{"formula": "Ca2HfO4", "sg": "Pbca, no. 61", "xc": "r2SCAN+rVV10", "net magnetic moment μ [μB/atom]": 0.00}